First-principles data

Formula	Method	Remark	Result
isolated Ag atom on H–Si(111) with one H bonded to every outermost Si atom	transition-state theory on HSE06//r²SCAN+rVV10 with r²SCAN+rVV10's prefactor	the same calculation in r2SCAN+rVV10 missed its lab check on barriers; the program warned about an electronic state; only a scale, as the barrier is under 3 kT	rate per path of hopping in the easiest direction (25 °C) 1.4e+12 s⁻¹; rate per path of hopping in the easiest direction (100 °C) 1.5e+12 s⁻¹; rate per path of hopping in the easiest direction (250 °C) 1.6e+12 s⁻¹; rate per path of hopping in the easiest direction (400 °C) 1.7e+12 s⁻¹
isolated Mo adatom on Cu(111) with 25% Al in the top layer	transition-state theory on RPBE with r²SCAN+rVV10's prefactor	not checked against measurements; the added element's arrangement is assumed; only a scale, as the barrier is under 3 kT	rate per path of hopping in the easiest direction (25 °C) 1.7e+11 s⁻¹; rate per path of hopping in the easiest direction (100 °C) 2.5e+11 s⁻¹; rate per path of hopping in the easiest direction (250 °C) 4e+11 s⁻¹; rate per path of hopping in the easiest direction (400 °C) 5.2e+11 s⁻¹
a single Pt adatom on bare β-Si3N4(0001)	transition-state theory on r²SCAN+rVV10	this method missed its lab check on barriers; the surface is metastable, as it has a lower form	rate per path of hopping in the easiest direction (25 °C) 7.3e-27 s⁻¹; rate per path of hopping in the easiest direction (100 °C) 4.4e-19 s⁻¹; rate per path of hopping in the easiest direction (250 °C) 3.2e-10 s⁻¹; rate per path of hopping in the easiest direction (400 °C) 2.7e-05 s⁻¹
a single Co adatom on one layer of pseudomorphic Ag on Ru(0001)	transition-state theory on PBEsol with r²SCAN+rVV10's prefactor	not checked against measurements; the added element's arrangement is assumed; only a scale, as the barrier is under 3 kT	rate per path of hopping in the easiest direction (25 °C) 1.3e+11 s⁻¹; rate per path of hopping in the easiest direction (100 °C) 2.3e+11 s⁻¹; rate per path of hopping in the easiest direction (250 °C) 4.3e+11 s⁻¹; rate per path of hopping in the easiest direction (400 °C) 6e+11 s⁻¹
single Co adatom on 4H-SiC(0001), with one H on each top Si atom	transition-state theory on r²SCAN+rVV10	this method missed its lab check on barriers; the prefactor is assumed, and may be tenfold off	rate per path of hopping in the easiest direction (25 °C) 2.3 s⁻¹; rate per path of hopping in the easiest direction (100 °C) 890 s⁻¹; rate per path of hopping in the easiest direction (250 °C) 890000 s⁻¹; rate per path of hopping in the easiest direction (400 °C) 4.3e+07 s⁻¹
a single O adatom on bare α-Al2O3(0001)	transition-state theory on PBEsol with r²SCAN+rVV10's prefactor	the same calculation in r2SCAN+rVV10 missed its lab check on barriers	rate per path of hopping in the easiest direction (25 °C) 1.1e-10 s⁻¹; rate per path of hopping in the easiest direction (100 °C) 4.8e-06 s⁻¹; rate per path of hopping in the easiest direction (250 °C) 0.91 s⁻¹; rate per path of hopping in the easiest direction (400 °C) 770 s⁻¹
a single W adatom on one layer of pseudomorphic Ag on W(110)	transition-state theory on RPBE with r²SCAN+rVV10's prefactor	not checked against measurements; the clean slab's structure differs between functionals; the added element's arrangement is assumed	rate per path of hopping in the easiest direction (25 °C) 7.6e+07 s⁻¹; rate per path of hopping in the easiest direction (100 °C) 5.6e+08 s⁻¹; rate per path of hopping in the easiest direction (250 °C) 5.6e+09 s⁻¹; rate per path of hopping in the easiest direction (400 °C) 2e+10 s⁻¹
palladium adatom on molybdenum (110)	transition-state theory on PBEsol with r²SCAN+rVV10's prefactor	the same calculation in r2SCAN+rVV10 missed its lab check on barriers	rate per path of hopping in the easiest direction (25 °C) 26000 s⁻¹; rate per path of hopping in the easiest direction (100 °C) 930000 s⁻¹; rate per path of hopping in the easiest direction (250 °C) 5.5e+07 s⁻¹; rate per path of hopping in the easiest direction (400 °C) 5.2e+08 s⁻¹
one oxygen atom adsorbed on a graphene sheet	transition-state theory on PBEsol with r²SCAN+rVV10's prefactor	the same calculation in r2SCAN+rVV10 missed its lab check on barriers	rate per path of hopping in the easiest direction (25 °C) 0.052 s⁻¹; rate per path of hopping in the easiest direction (100 °C) 52 s⁻¹; rate per path of hopping in the easiest direction (250 °C) 140000 s⁻¹; rate per path of hopping in the easiest direction (400 °C) 1.1e+07 s⁻¹
one Cu atom adsorbed on the Ir(111) slab with an applied equibiaxial tensile strain of 3%	transition-state theory on PBEsol with r²SCAN+rVV10's prefactor	not checked against measurements; only a scale, as the barrier is under 3 kT	rate per path of hopping in the easiest direction (400 °C) 1.3e+11 s⁻¹
cobalt adatom on niobium (110)	transition-state theory on r²SCAN+rVV10	this method missed its lab check on barriers; functionals disagree on its spin	rate per path of hopping in the easiest direction (25 °C) 6.3e+06 s⁻¹; rate per path of hopping in the easiest direction (100 °C) 7.9e+07 s⁻¹; rate per path of hopping in the easiest direction (250 °C) 1.4e+09 s⁻¹; rate per path of hopping in the easiest direction (400 °C) 6.9e+09 s⁻¹
isolated F atom on a single WSe2 layer	transition-state theory on PBEsol with r²SCAN+rVV10's prefactor	the same calculation in r2SCAN+rVV10 missed its lab check on barriers	rate per path of hopping in the easiest direction (25 °C) 1.4e+11 s⁻¹